According to RPBE//rev-vdW-DF2, CH3CH2OH* → CH2CH2OH* + H* on Ru(0001) with 1.3 2,3-dimethylbutadiene molecules per nm² preadsorbed (1.59 nm² cell, dmbd: 2,3-dimethylbutadiene) (remark: any barrier to entering the layer is left out) has a TS energy vs. gas-phase reactant of 1.07 eV.

According to rev-vdW-DF2, the reaction CH3CH2I* → C2H5* + I* on Rh(111) precovered with 1.9 acac per nm² (1.57 nm² cell, acac: acetylacetonate) (remark: this method missed its lab check on clean surfaces' barriers; any barrier to entering the layer is left out) has a TS energy vs. gas-phase reactant of -0.74 eV.

According to optB88-vdW//rev-vdW-DF2, the reaction Ir(EtCp)(cod)* → Ir(cyclo[C(CHCH3)CHCHCHCH])(cod)* + H* on Ir(211) precovered with 7.7 O per nm² (1.82 nm² cell, cod: 1,5-cyclooctadiene) (remark: the same calculation in rev-vdW-DF2 missed its lab check on clean surfaces' barriers; any barrier to entering the layer is left out) has a TS energy vs. gas-phase reactant of -1.31 eV.

According to rev-vdW-DF2, the reaction Mo(C6H6)2* → Mo(C6H6)* + C6H6* on Mo(321) (remark: this method missed its lab check; close to its periodic image, so may depend on the cell's size; the barrier may be too low, as DFT didn't follow the whole path; DFT didn't follow the whole path; an earlier saddle may be higher) has a TS energy vs. gas-phase reactant of -5.18 eV.

At the r2SCAN+rVV10//rev-vdW-DF2 level, the decomposition of SiH2Cl2* to SiH2Cl* + Cl* over silicon-terminated tetragonal WSi2(112) with preadsorbed bromine (6.4 atoms/nm²) (lateral cell area: 1.24 nm²) (remark: the same calculation in rev-vdW-DF2 missed its lab check on clean surfaces' barriers; the layer has a lower arrangement that the search missed; the surface itself rearranges) shows a TS energy vs. gas-phase reactant of 1.62 eV and a transition-state destabilisation relative to the clean surface, both energies referenced to the gas (positive = less stable) of 1.44 eV.

According to RPBE//rev-vdW-DF2, the reaction Ru(chd)(CO)3* → Ru(CO)3* + chd* on Al-terminated RuAl(100) precovered with 6.2 CH3 per nm² (1.61 nm² cell, chd: 1,3-cyclohexadiene) (remark: DFT didn't follow the whole path) has a TS energy vs. gas-phase reactant of 2.82 eV.

According to optB88-vdW//rev-vdW-DF2, the reaction Co(tmeda)Cl2* → Co(tmeda)Cl* + Cl* on Co/Si-terminated CoSi(100) precovered with 3.8 I per nm² (1.56 nm² cell, tmeda: tetramethylethylenediamine) (remark: the same calculation in rev-vdW-DF2 missed its lab check on clean surfaces' barriers; the search may have missed a lower arrangement of the layer; any barrier to entering the layer is left out) has a TS energy vs. gas-phase reactant of -2.28 eV.